DFT results

Formula; Space group; System; Method; Remark; Result; experiment
Si5C3Ge2; P3m1; -; PBEsol; -; theoretical electronic band gap 0.0 eV; -
KCN; R3m; -; HSE06; -; formation energy per atom -0.3 eV atom⁻¹; KCN (Fm-3m): formation enthalpy = -113 kJ/mol (298 K)
Ta₄Co₇Ag; R3̄m; under uniaxial strain of -3% in the [11̄00] direction; PBEsol+DMFT; -; "long-time d-shell moment in the paramagnet (maximum over sites) 0.372 μ_B; largest instantaneous d-shell magnetic moment 1.512 μ_B; mass enhancement m*/m 1.431"; -
TiMn₂Fe₅; I4/mmm; under 2.5 GPa pressure; PBEsol; doubtful; volume per atom 11 Å³ per atom; -